- niobium monocarbide in Fm-3m, Li-for-Nb substitution: RPBE on r2SCAN geometries (remark: not checked against measurements; the ideal crystal is unstable in this method; may not be converged with the cell's size) solution energy of Li relative to bulk Li and bulk Nb 1.98 eV
- tantalum diboride in P6/mmm, Re interstitial: PBEsol on r2SCAN geometries (remark: not checked against measurements; it pushes an atom of B off its site) solution energy of Re relative to bulk Re 8.63 eV
- Y_i in a-Si:H ([H] = 10 at.%), charge +1, Fermi level at mid-gap, mean over cells' lowest sites: r2SCAN (remark: not checked against measurements; a learned potential made the glass; the glass settled further in some cells) solution energy relative to bulk Y -1.32 eV, solution energy referenced to the isolated Y atom -5.44 eV
- zirconium carbide in Fm-3m, Fe interstitial: RPBE on r2SCAN geometries (remark: not checked against measurements) solution energy of Fe relative to bulk Fe 5.28 eV
- niobium trialuminide in I4/mmm, Sn-for-Al substitution, the lowest of the inequivalent sites, rich limits set by the pure elements or spontaneous vacancies, ignoring other compounds: optB86b-vdW on r2SCAN geometries (remark: not checked against measurements) defect formation energy of dissolved Sn, Nb-rich chemical potentials, bulk Sn reference 0.29 eV, defect formation energy of dissolved Sn, Al-rich chemical potentials, bulk Sn reference 0.85 eV
- tantalum nitride in P-62m, Na-for-Ta substitution, the lowest of the inequivalent sites, rich limits set by the pure elements or spontaneous vacancies, ignoring other compounds: RPBE on r2SCAN geometries (remark: not checked against measurements; may not be converged with the cell's size) defect formation energy of dissolved Na, Ta-rich chemical potentials, bulk Na reference 1.89 eV, defect formation energy of dissolved Na, N-rich chemical potentials, bulk Na reference -0.07 eV
- molybdenum disilicide in I4/mmm, hydrogen trapped by the silicon vacancy, H next to 1 Mo and 4 Si, including the vacancy's formation, H taken from H2 gas, removed Si referred to the pure element: PBEsol on rescaled r2SCAN geometries (remark: not checked against measurements; vacancy energies converge slowly with the cell's size in this crystal) solution energy E_sol excluding zero-point energy 2.07 eV, impurity solution energy after r2SCAN zero-point correction 2.09 eV
- Ti2CN in I4_1/amd, boron trapped by the titanium vacancy, B next to 1 N and 2 C, including the vacancy's formation, B taken from B2H6 with release of H2, removed Ti referred to the pure element: RPBE on rescaled r2SCAN geometries (remark: not checked against measurements) solution energy E_sol excluding zero-point energy 4.69 eV, impurity solution energy after r2SCAN zero-point correction 4.39 eV
- nickel monosilicide in Pnma, Cd-for-Si substitution: optB86b-vdW on r2SCAN geometries (remark: not checked against measurements) solution energy of Cd relative to bulk Cd and bulk Si 1.45 eV
- Sb interstitial in a-La2O3, charge 0, mean over cells' lowest sites: r2SCAN+rVV10 on r2SCAN geometries (remark: not checked against measurements; a learned potential made the glass; the glass settled further in some cells) solution energy relative to bulk Sb 0.42 eV, solution energy referenced to the isolated Sb atom -2.37 eV
- Ru interstitial in a-GeSe, charge +3, Fermi level at mid-gap, mean over cells' lowest sites: PBEsol on r2SCAN geometries (remark: not checked against measurements; a learned potential made the glass; charge or spin leaves the guest in some cells) solution energy relative to bulk Ru 0.58 eV, solution energy referenced to the isolated Ru atom -7.18 eV
- Zn interstitial in a-Ir45Ta55, relaxed from the largest voids, mean over sites: PBEsol on r2SCAN geometries (remark: not checked against measurements; a learned potential made the glass) solution energy relative to bulk Zn 0.12 eV